First-principles data

At the HSE06 level, nitrogen substituting for oxygen near the interface of amorphous HfO$_2$ on amorphous In$_3$GaZn$_2$O$_8$ (mixed Ga/Hf/Zn coordination (1/1/1), 0.5 Å inside a-In$_3$GaZn$_2$O$_8$ from interface 1) (remark: one site in one model; the glass itself may hold the carrier; includes a wider rearrangement of the stack; not converged with the cell's size; this method missed its lab check) shows an E(+5/0) − E$_V$, with E$_V$ of amorphous In$_3$GaZn$_2$O$_8$ of 1.59 eV, a thermodynamic transition level (+5/0), energy below the conduction band minimum of amorphous In$_3$GaZn$_2$O$_8$ of 0.67 eV, an E(+5/0) − E$_V$, with E$_V$ of amorphous HfO$_2$ of 1.99 eV and a thermodynamic transition level (+5/0), energy below the conduction band minimum of amorphous HfO$_2$ of 3.57 eV.
At the HISS level, nitrogen substituting for oxygen near the interface of amorphous Al$_2$O$_3$ on amorphous In$_3$GaZn$_2$O$_8$ (distance to interface 1 = 2.4 Å, in a-In$_3$GaZn$_2$O$_8$, nearest neighbors 2 × Ga, 1 × Zn) (remark: one site in one model; a metastable level in HSE06; the glass itself may hold the carrier; includes a wider rearrangement of the stack; not converged with the cell's size; the same calculation in HSE06 missed its lab check) shows an E(+4/+3) − E$_V$, with E$_V$ of amorphous In$_3$GaZn$_2$O$_8$ of 2.62 eV and an E(+2/+1) − E$_V$, with E$_V$ of amorphous In$_3$GaZn$_2$O$_8$ of 2.67 eV.